HSE run on Cu3SbS4 (space group Pmn21), Zn substituting for Cu (site 1 of 2), 1 in 12 finished: substitutional energy = -0.1 eV
HSE run on Zr2Ni2Au (space group P4/mbm, No. 127), W replacing Zr, 1/12 substitution finished: substitutional energy = 2.5 eV
GGA-PBEsol run on VHf2NbC4 (space group P-1), Cl substituting for C (next to 3 Hf, 1 Nb and 2 V), 1 in 16 finished: substitutional energy = 0.2 eV
r²SCAN run on Sn2Ge3Si7 (space group Pm, No. 6), Ga replacing Ge (site 2 of 3), 1/6 substitution (remark: doubtful) finished: substitutional energy = 0.2 eV
GGA-PBEsol run on Y2BiO2 (space group I4/mmm, No. 139), C replacing O, 1/10 substitution finished: substitutional energy = 8.9 eV
LDA run on Zr5S8 (space group R-3m, No. 166), Te replacing S (4-fold site), 1/32 substitution (remark: doubtful: it includes the strain energy of another functional's geometry) finished: substitutional energy = 2.2 eV
r2SCAN+rVV10 run on Cr3Ga4 (space group C2/m, No. 12), Sb replacing Cr (next to 5 Cr and 7 Ga), 1/18 substitution (remark: doubtful: it includes the strain energy of another functional's geometry) finished: substitutional energy = 1.1 eV
N12 run on ThPo2Br2 (space group C2/m, No. 12), S replacing Br, 1/12 substitution (remark: doubtful: it includes the strain energy of another functional's geometry) finished: substitutional energy = 0.6 eV
r²SCAN run on Ge2SbS3 (space group P-1), Te substituting for Sb, 1 in 6 (remark: doubtful: it includes the strain energy of another functional's geometry) finished: substitutional energy = 0.6 eV
HSE run on Li8Rh4AlGa3 (space group P-43m, No. 215), Hg replacing Ga, 1/6 substitution (remark: doubtful: it includes the strain energy of another functional's geometry) finished: substitutional energy = 1.0 eV
r²SCAN run on 2H-AgAlO2, S replacing O, 1/16 substitution finished: substitutional energy = 4.2 eV
HSE run on Ti2Nb3Ge3 (space group P6_3/mcm, No. 193), Mo replacing Ti, 1/8 substitution (remark: doubtful: the cells may differ in a second way, such as a distortion that only some of them made, so their differences needn't come from the stated change) finished: substitutional energy = 0.5 eV
r2SCAN+rVV10 run on In3Al3PAs5 (space group P1, No. 1), Sn replacing P, 1/4 substitution finished: substitutional energy = 2.2 eV
r2SCAN+D3(BJ)-ATM run on ordered Mg0.75Cd0.25S (space group P-43m, No. 215), Hg replacing Cd, 1/8 substitution finished: substitutional energy = 1.2 eV
HSE run on W3MoCu2Al10 (space group P4/mmm, No. 123), Zn replacing Al (next to 6 Al, 2 Cu, 1 Mo and 3 W), 1/20 substitution finished: substitutional energy = 0.8 eV
r2SCAN+SOC run on Y2RuIr3Si4 (space group P-4m2, No. 115), Ge replacing Si (site 2 of 3), 1/16 substitution (remark: doubtful: it includes the strain energy of another functional's geometry) finished: substitutional energy = 0.7 eV
r2SCAN+rVV10 run on cinnabar-type HgSe (space group P3221), B substituting for Hg, 1 in 12 finished: substitutional energy = 1.8 eV
GGA-PBEsol run on LaAt3, I replacing At (2-fold site) in a sheet, 1/24 substitution finished: substitutional energy = -0.4 eV
LDA run on Mg2Ag2In (space group P4/mbm, No. 127), Ga replacing In, 1/6 substitution (remark: doubtful: it includes the strain energy of another functional's geometry) finished: substitutional energy = 0.3 eV
r²SCAN run on Co2AgAl (space group P-6m2, No. 187), Zn replacing Ag, 1/9 substitution (remark: doubtful: it includes the strain energy of another functional's geometry) finished: substitutional energy = -0.8 eV
SevenNet-l3i5 (machine-learned potential) run on Cu2PdGeSe4 (space group I-42m), P substituting for Se, 1 in 16 finished: substitutional energy = 0.4 eV
optB88-vdW run on GeSe2 (space group I-42d), Mo substituting for Ge, 1 in 10 (remark: doubtful: it includes the strain energy of another functional's geometry) finished: substitutional energy = 0.7 eV
r2SCAN+SOC run on Ca4Cu (space group Pm-3m, No. 221), Li replacing Cu, 1/8 substitution finished: substitutional energy = 0.8 eV
SevenNet-l3i5 (machine-learned potential) run on Cu3Au-type PtNi3, Rh replacing Ni, 1/24 substitution finished: substitutional energy = 0.5 eV
GGA-PBEsol run on Ga5AlAs4Sb2 (space group P3m1), Te substituting for Sb (next to 4 Ga), 1 in 8 (remark: doubtful) finished: substitutional energy = 0.0 eV
LDA run on CaIrO3 (space group P6_322, No. 182), Sb replacing Ir, 1/6 substitution (remark: doubtful: it includes the strain energy of another functional's geometry) finished: substitutional energy = -0.7 eV
optB88-vdW run on γ-Ba4Ta2O9 (space group P6_3/m, No. 176), Ir replacing Ta, 1/4 substitution (remark: doubtful: it includes the strain energy of another functional's geometry) finished: substitutional energy = 8.5 eV
r²SCAN run on kesterite Cu2ZnGeS4 (space group I-4, No. 82), Ag replacing Cu (site 1 of 2), 1/8 substitution finished: substitutional energy = 0.6 eV
r²SCAN run on Nb2CuCS2 (space group P3m1), Ta substituting for Nb (3-fold site), 1 in 8 finished: substitutional energy = 0.1 eV
HSE run on LaScZn2 (space group P4/mmm, No. 123), Hf replacing La, 1/8 substitution (remark: doubtful: it includes the strain energy of another functional's geometry) finished: substitutional energy = 1.1 eV
HSE run on Zr3IrRhAuZn3 (space group P3), Li substituting for Zn, 1 in 9 finished: substitutional energy = 0.6 eV
r²SCAN run on TaVFe4 (space group F-43m, No. 216), Ru replacing Fe, 1/16 substitution (remark: doubtful) finished: substitutional energy = -0.1 eV